Calculated properties

r2SCAN meta-GGA gives B at the (210)[001] Σ5 STGB of bcc W (1.11 solute atoms per nm²) (remark: this method missed its lab check) a ΔE_seg of the lowest-energy segregation site vs. the most stable bulk W site (negative = favourable) of -4.20 eV.